formula  space group  case  expt.  theory  remark  result
Ca₃PClBr₂  P4/mmm  -  -  SCAN  -  E_form -2.16 eV per atom
ZrRh₂Cu  I4/mmm  -  -  SevenNet-0 (machine-learned potential)  -  stiffness matrix element C44 47.92 GPa; Poisson's ratio (Voigt–Reuss–Hill average) 0.457; polycrystalline longitudinal sound velocity 4.800 km s⁻¹; S-wave velocity of the polycrystalline material 1.351 km s⁻¹; Debye temperature from elastic constants 184.3 K
CrRh3  Pm-3m  +3.6% uniaxial strain along [111]  -  WC  -  magnetic moment per atom 0.32 μB per atom
PbHgSe₂  Amm2  -  -  HSE06  -  electronic density of states near the Fermi level (within about 0.2 eV) 0.162 states/eV per atom; average vF 5.326 10⁵ m/s
Sr₃Au₆Zn₃AlGa₂  F222  -1% isotropic strain within the (010) plane  -  r2SCAN  -  electronic density of states near the Fermi level (within about 0.4 eV) 0.434 states/eV per atom
CaAgBi  P6̄m2  in the unit cell of CaAgSb  -  HSE06  -  computed electronic band gap 0.00 eV
BaNiO3  P63mc  -  -  DSH  -  computed min. direct gap 3.971 eV
Cr4AgZnTe8  F-43m  -  -  PBEsol+DMFT  -  largest paramagnetic-state d-shell local moment at long times 3.454 μB; largest equal-time local magnetic moment of any d shell 3.654 μB
GeSn₈C₃  P3m1  -  -  PBEsol  -  mean atomic volume 22.3 Å³ per atom
Ni4SiGe3  Pm  +3% biaxial strain in the (010) plane  -  revTPSS  -  computed electronic band gap 0.00 eV
Sr₃Cd₂SnGe  C2/c  -  -  PBEsol  doubtful: it relaxed to a cell whose proportions differ from the given one's by over 8%  E_form -0.49 eV per atom
GeSi7  Cm  +1.6% biaxial strain in the (010) plane  -  HSE06@PBE  -  computed min. direct gap 1.426 eV
YCoAl4  Cmcm  -  -  PBEsol  -  density 4.218 g cm⁻³; ⟨dNN⟩ 2.522 Å; a-axis lattice constant 4.027 Å; lattice constant b 15.44 Å; unit-cell parameter c 6.480 Å; Y-site bond length averaged over the 15 nearest neighbours 3.138 Å
PdNi₆Ag₂In₃  P3m1  -  -  PET-OMat-S (machine-learned potential)  -  stiffness matrix element C11 206.4 GPa; stiffness matrix element C12 114.9 GPa; stiffness matrix element C13 80.04 GPa; stiffness matrix element C33 172.6 GPa; stiffness matrix element C44 3.70 GPa
ordered Hf₀.₄Zr₀.₆N  I4/mmm  -  -  PBEsol  -  E_form -1.97 eV per atom
tetragonal CaTiO₃ perovskite  -  +0.8% [100] uniaxial strain  unstrained CaTiO3 (orthorhombic perovskite, Pnma): smallest direct gap 3.5 eV (Gamma-Gamma, approximate)  GW (G0W0 from r2SCAN)  -  computed min. direct gap 3.959 eV
ordered ScRh₂Sn₀.₅Ge₀.₅  P4/nmm  -  -  PET-OMat-S (machine-learned potential)  -  stiffness matrix element C44 75.97 GPa; Poisson's ratio (Voigt–Reuss–Hill average) 0.312; polycrystalline longitudinal sound velocity 5.272 km s⁻¹; S-wave velocity of the polycrystalline material 2.754 km s⁻¹; Debye temperature from elastic constants 364.0 K
FeRhAg  P4/nmm  -  -  PBEsol  not the ground state  density 10.61 g cm⁻³; ⟨dNN⟩ 2.605 Å; a-axis lattice constant 2.702 Å; unit-cell parameter c 11.43 Å; Ag-site bond length averaged over the 12 nearest neighbours 2.786 Å
PdNi2Al  P4/mmm  -  -  LDA  -  electronic density of states near the Fermi level (within about 0.2 eV) 1.097 states/eV per atom; average vF 2.396 10⁵ m/s; spin polarization around the Fermi energy -12.41 %; maximum local spin moment 0.135 μB
ordered Mg₀.₅Cd₀.₅Hg₂P₂  C2/m  -  -  HSE06  -  electronic density of states near the Fermi level (within about 0.2 eV) 0.097 states/eV per atom
ordered Ga₀.₆₂₅Al₀.₃₇₅As  Cm  P = 4 GPa  -  r2SCAN  -  largest As–ligand distance in the first coordination shell 2.427 Å; volume change -4.735 %
SnY₄S₇  P3̄m1  P = 0.5 GPa  -  r2SCAN+rVV10  -  a-axis lattice constant 4.008 Å; unit-cell parameter c 21.47 Å; density 3.885 g cm⁻³; ⟨dNN⟩ 2.710 Å; distance from sulfur to the closest atom in its first coordination shell 2.614 Å; largest S–ligand distance in the first coordination shell 2.917 Å
HfZrTi6N8  Fmmm  +4.5% shear strain between [100] and [010]  -  PET-OMAD-S (machine-learned potential)  -  E(ε) − E(0) 6.959 meV per atom; shear stress 4.993 GPa
Pt5PdS12  C2/m  +0.8% uniaxial strain along [100]  -  r2SCAN+D3(BJ)  -  computed min. direct gap 0.896 eV